Computed values

A neutral gold-on-vanadium antisite defect in VAu6Ag (P4/mmm, no. 123) (32-atom simulation cell) was studied in r²SCAN+rVV10, where its near-Fermi-level density of states (DOS, window half-width ≈ 0.4 eV) equals 0.474 states/eV per atom, its spin polarization P close to the Fermi level equals 7.54 %, its total spin moment per cell equals 3.378 Bohr magnetons and its largest local magnetic moment (spin contribution) equals 2.707 Bohr magnetons.
A two-dimensional structure of NaTaBr6 (C2/m, no. 12) (1L nanosheet) was studied in rVV10, where its formation energy from the elements equals -1.26 eV per atom.
Bromine on the chlorine site in matlockite-type calcium hydride chloride (1 in every 16 substituted) was studied in r²SCAN+D3(BJ)-ATM, where its ΔE_sub equals 0.57 eV.
Within EAM (force field), the (110) face of FeNi5 (P4/mmm, no. 123) (5.2 Å thick) is found to have a surface energy σ of 1.81 J m⁻².
Within HSE06, the (110) surface of Zr3Au (P4/mmm) (4.5 Å film) is found to have a near-Fermi-level density of states (DOS, window half-width ≈ 0.2 eV) of 0.822 states/eV per atom.
Within r²SCAN, a neutral hafnium vacancy in CuInHfO4 (Pmc21, no. 26) (28-atom simulation cell) is found to have an avg. 1NN radial relaxation around the defect (+ outward, − inward) of 0.173 Å and a max. displacement of host atoms of 0.877 Å.
A neutral hydrogen interstitial in Ta5MoN6 (P31m, no. 157) (36-atom simulation cell, with respect to the elemental phases) was studied in r²SCAN, where its defect formation enthalpy ΔH_f equals 1.08 eV.
Mg3Zn4O7 (C2/m, no. 12) was studied in DD-RSH-CAM, where its theoretical largest gap near E_F equals 5.758 eV and its theoretical occupied-unoccupied gap equals 5.758 eV.
Within HSE06, the (10-10) face of 4H-silicon carbide (H-terminated 10.7 Å slab) is found to have an IP of 5.58 eV.
Within HSE06, the (010) face of Cs2ZnSi (Cmcm, no. 63) (7.8 Å thick) is found to have a theoretical bandgap energy of 0.00 eV.
Tellurium on the sulfur site (4-fold site) in RuCo8S8 (I4/mmm, no. 139) (1 in every 16 substituted) was studied in PBEsol, where its near-Fermi-level density of states (DOS, window half-width ≈ 0.4 eV) equals 0.543 states/eV per atom.
Y2Pd5Ag (I4/mmm) was studied in r²SCAN, where its cell parameter a equals 5.893 Å and its cell length c equals 8.036 Å.
Within BEEF-vdW, Ca2MgTl4Al2 (C2/m, no. 12) (remark: doubtful: it includes the strain energy of another functional's geometry) is found to have a formation energy from the elements of -0.04 eV per atom.
Niobium on the hafnium site in HfCoSi (Pnma, no. 62) (1 in every 8 substituted) was studied in r²SCAN+SOC (remark: doubtful: it includes the strain energy of another functional's geometry), where its ΔE_sub equals 0.33 eV.
Fe5Sn (P2/m, no. 10) was studied in PBEsol, where its average volume per atom equals 12.4 Å³/atom.
Within LDA, the (110) face of La4YSe5 (I4/mmm, no. 139) (11.9 Å thick) is found to have a near-Fermi-level density of states (DOS, window half-width ≈ 0.2 eV) of 0.606 states/eV per atom.